Simulation summary

SrCu4TiO(PO4)4 (P4212) by r2SCAN+U → Cu quadrupolar coupling constant CQ (absolute value) 71.2 MHz, highest nuclear quadrupole resonance frequency of copper 35.6 MHz, zz component of the Ti electric-field-gradient tensor in its principal axis system 0.58 ×10²¹ V/m², ηQ(Ti) 0.00, Ti quadrupolar coupling constant CQ (absolute value) 3.43 MHz, highest nuclear quadrupole resonance frequency of titanium 0.736 MHz
NiPd2Zn3 (P4/mmm) by r²SCAN → Pd quadrupolar coupling constant CQ (absolute value) 81.0 MHz, highest nuclear quadrupole resonance frequency of palladium 24.3 MHz
ZrCu4ZnAl2 (R-3m) by r²SCAN → Zn quadrupolar coupling constant CQ (absolute value) 2.36 MHz, highest nuclear quadrupole resonance frequency of zinc 0.708 MHz, zz component of the Al electric-field-gradient tensor in its principal axis system 1.53 ×10²¹ V/m², ηQ(Al) 0.00, Al quadrupolar coupling constant CQ (absolute value) 5.43 MHz, highest nuclear quadrupole resonance frequency of aluminum 1.63 MHz
BiSbS3 (C2/m) by r2SCAN+rVV10 → Sb quadrupolar coupling constant CQ (absolute value) 204 MHz, highest nuclear quadrupole resonance frequency of antimony 60.9 MHz